DFT results

- (211) Cu$_2$InO$_4$ surface [#88]: r2SCAN meta-GGA (remark: may be polar) surface energy 1.25 J m⁻²
- tetraphosphorus heptoxide (P$_4$O$_7$) [#14], (20$\bar{1}$) face: r²SCAN+rVV10 surface energy 0.17 J m⁻²
- Na2TiBr6 [R-3], (0001) surface: r²SCAN+rVV10 semilocal EA 5.53 eV, E$_{vac}$ − E$_{VBM}$ (semilocal DFT) 7.30 eV
- Na$_8$Li$_9$Fe$_4$O$_{16}$ [#1]: r²SCAN+U bulk elastic modulus 60 GPa
- Sr$_8$Cr$_7$O$_{28}$(SO$_4$) [#1], (100) face, without spin polarization: r2SCAN meta-GGA surface energy 0.39 J m⁻²
- Sc6As5Se [C2/m]: r2SCAN meta-GGA crystal elongation from the Wulff construction 1, equilibrium morphology flatness 1, area-averaged γ of the equilibrium crystal shape (ECS) 0.70 J m⁻², formation energy at a particle size of 5 nm -1.540 eV atom⁻¹, equilibrium morphology sphericity 0.81
- ferroelectric lithium tantalate [#161]: the study of doping limits (r²SCAN, against HSE06's band edges) n-type dopability limit below the conduction-band minimum (CBM) 0.33 eV
- alpha-pentatantalum trisilicide [#140], dilute V dopant: r2SCAN meta-GGA enthalpy of solution of V -1.07 eV, V dissolution enthalpy under solute-saturated conditions 0.26 eV, change in crystal volume on incorporating a single vanadium impurity -5.0 Å³
- In$_{31}$MoTe$_{16}$Se$_{32}$ [#8]: r²SCAN+rVV10 volume per atom 33.6 Å³/atom
- Pd$_2$BiSb [#187]: r²SCAN+rVV10 formation energy -0.36 eV atom⁻¹
- anglesite (PbSO4) [Pnma], (001) surface: band alignment in G0W0 (on r²SCAN's bands) (remark: about 1.1 eV less on a face of like energy) ionisation energy of the most stable surface (G₀W₀) 9.25 eV, E$_{vac}$ − E$_{CBM}$ (G0W0, most stable face) 2.49 eV
- O3-lithium chromium oxide: r²SCAN+U G 87 GPa, Young's modulus E 216 GPa
- Hf$_4$N [#221], without spin polarization: r2SCAN meta-GGA theoretical density 13.32 g cm⁻³, atomization energy per atom 6.81 eV atom⁻¹, DOS(E$_F$) 0.858 per eV per atom
- (100) CdZn$_2$Se$_3$ surface [#44]: r2SCAN meta-GGA adsorption energy of the undissociated H$_2$ molecule with the r²SCAN meta-GGA -0.06 eV
- CeAuZn [Pnma], (210) surface: r2SCAN meta-GGA adsorption energy of the undissociated H$_2$O molecule with the r²SCAN meta-GGA -0.83 eV
- Fe$_5$Ga$_2$Si [#139]: r2SCAN meta-GGA bulk elastic modulus 155 GPa